## FeCo4Pd8 (#12), at 8 gigapascals
GGA-PBEsol results
spin polarisation of the electronic states near the Fermi level: -61.55 %
largest local magnetic moment (spin contribution): 3.007 μ_B

## CoNi5Cu4 (P4/mmm), -2.4% uniaxial strain along [100]
MS1 results
remark: doubtful
spin polarisation of the electronic states near the Fermi level: -49.06 %

## BaRhSO6 (#149)
GGA-PBEsol results
spin polarisation of the electronic states near the Fermi level: -54.06 %
largest local magnetic moment (spin contribution): 0.496 μ_B

## AgCrF5 (#71), ferromagnetic order
LDA results
spin polarisation of the electronic states near the Fermi level: 90.35 %
largest local magnetic moment (spin contribution): 1.899 μ_B

## Ni2Cu4Al (R3m), -2.4% biaxial strain in the (0001) plane
r²SCAN results
remark: doubtful
spin polarisation of the electronic states near the Fermi level: -36.87 %

## Na3Li3Zn2NiO6 (#157)
revTPSS results
spin polarisation of the electronic states near the Fermi level: -99.62 %
largest local magnetic moment (spin contribution): 1.500 μ_B

## PuGe (#62)
GGA-PBEsol results
spin polarisation of the electronic states near the Fermi level: 84.12 %
Hill-averaged shear modulus GH: 29.69 GPa
Young's modulus (Voigt–Reuss–Hill average): 78.05 GPa
Γ-point frequency of the computational cell's topmost phonon branch: 192.2 cm⁻¹
largest local magnetic moment (spin contribution): 5.022 μ_B
ν (Hill average): 0.314

## La3CeCu2O8 (#38), at 2 gigapascals
BEEF-vdW results
spin polarisation of the electronic states near the Fermi level: 20.33 %
largest local magnetic moment (spin contribution): 0.185 μ_B

## CsTiS2 (#160)
rVV10 results
spin polarisation of the electronic states near the Fermi level: 66.63 %
largest local magnetic moment (spin contribution): 0.768 μ_B

## CsRb3Mn2Sb4 (#38)
TASK results
spin polarisation of the electronic states near the Fermi level: 63.40 %
largest local magnetic moment (spin contribution): 4.060 μ_B

## Ti5Co4Ag (#123), under uniaxial strain of +1% in the [110] direction
GGA-PBEsol results
spin polarisation of the electronic states near the Fermi level: 11.00 %
tension-positive uniaxial stress: 1.300 GPa

## Nd2MnO4 (#139)
GGA-PBEsol results
spin polarisation of the electronic states near the Fermi level: 78.56 %

## Cs3RbIr2Cl2Br10 (Pmm2), at 4 GPa
r²SCAN results
remark: doubtful: the average over energy may be far from the value at the Fermi level itself, and can even change the other way
spin polarisation of the electronic states near the Fermi level: -46.43 %

## Mo3Au5 (Cmmm), on the lattice of Cr3Au5
GGA-PBEsol results
spin polarisation of the electronic states near the Fermi level: -8.19 %
largest local magnetic moment (spin contribution): 0.502 μ_B

## TiMoReSe6 (#156)
rVV10 results
remark: doubtful
spin polarisation of the electronic states near the Fermi level: 17.09 %

## MnCo3Ga2 (#164), under uniaxial strain of +1.2% in the [1-100] direction
GGA-PBEsol results
remark: doubtful
spin polarisation of the electronic states near the Fermi level: 38.70 %

## MnCoPd2Ni8 (#2), under biaxial strain of +1.6% in the (001) plane
HSE06 results
spin polarisation of the electronic states near the Fermi level: -15.64 %
largest local magnetic moment (spin contribution): 4.045 μ_B

## Cr5Fe3 (#65)
GGA-PBEsol results
spin polarisation of the electronic states near the Fermi level: 26.26 %
magneto-crystalline anisotropy energy per atom (positive values indicate an easy axis): 0.024 meV/atom
MCA energy density (+ easy axis, − easy plane): 0.345 MJ/m³
local orbital moment on the most magnetic species: 0.034 μ_B
Hill-averaged shear modulus GH: 119.2 GPa
Young's modulus (Voigt–Reuss–Hill average): 309.5 GPa

## MgMnCoPt (#111), under biaxial strain of +2% in the (100) plane
HSE06 results
remark: doubtful: the cells may be in different spin or electronic states, so their differences needn't come from the stated change
spin polarisation of the electronic states near the Fermi level: -33.99 %
strain energy Es: 4.231 meV/atom
⟨σ∥⟩ (tension positive): 1.785 GPa

## Cr3Au (#223), same cell size and shape as V3Au
HSE06 results
remark: doubtful
spin polarisation of the electronic states near the Fermi level: -30.03 %

## OsCl2F6 (#148)
rev-vdW-DF2 results
spin polarisation of the electronic states near the Fermi level: 97.99 %
largest local magnetic moment (spin contribution): 1.582 μ_B

## VSe5 (#63), ferromagnetic order
vdW-DF-cx results
spin polarisation of the electronic states near the Fermi level: 56.12 %
largest local magnetic moment (spin contribution): 1.196 μ_B

## Na2ScTiS4 (#10)
r²SCAN results
spin polarisation of the electronic states near the Fermi level: 99.57 %
largest local magnetic moment (spin contribution): 0.800 μ_B

## RuAg6Pd2 (Immm), on the lattice of RuPd2Pt6
GAM results
spin polarisation of the electronic states near the Fermi level: -59.88 %